Computed values

r2SCAN meta-GGA gives cesium palladium selenide (Cs2Pd3Se4) (Fmmm) a net magnetic moment of 0.00 μB/atom.
r2SCAN+U gives Fe2V4O13 (iron tetrapolyvanadate) (P21/c) a net magnetic moment of 0.00 μB/atom.
r2SCAN+rVV10 predicts that barium lutetium bismuth oxide (Ba2LuBiO6) (R-3) has a net magnetic moment of 0.00 μB/atom.
r2SCAN+U predicts that CrGe2O6 (P42/mnm) (remark: the magnetic order is undecided) has a net magnetic moment of 0.00 μB/atom.
r2SCAN+rVV10 gives thallium tantalum sulfide (Tl3TaS4) (I-43m) a net magnetic moment of 0.00 μB/atom.
r2SCAN meta-GGA gives zirconium cobalt copper germanide (Zr2CoCuGe2) (P21/m) a net magnetic moment of 0.00 μB/atom.
r2SCAN meta-GGA gives NiPo (nickel polonide) (P63/mmc) a net magnetic moment of 0.00 μB/atom.
r2SCAN meta-GGA gives silver indium chromium sulfide (AgInCr4S8) (F-43m) a net magnetic moment of 0.86 μB/atom.